non-crystalline InGaZnO4 with 6.9 surface OH groups per square nanometer, reaction O-H* + HfCl4 → O-HfCl3* + HCl at a full inhibitor layer of butanethiol (bound by BuSH + OH* → C4H9S* + H2O; 5.2 per nm²), less one molecule per cell,, at a gas pressure of 10 Pa, in a 1.16 nm² simulation cell | transition-state theory on optB88-vdW//r2SCAN+rVV10 (remark: not checked against measurements; from a constrained structure, not a true saddle; one patch of a glass that a learned potential made; the slab has a lower form; the true top may be higher; with estimated vibrations) | Arrhenius activation energy referenced to the adsorbed state at 250 °C 0.71 eV | log k (base 10, k in s⁻¹) for the surface reaction from the adsorbed state at 250 °C 6.3 | log10 of the reaction probability per impingement at T = 250 °C -3.5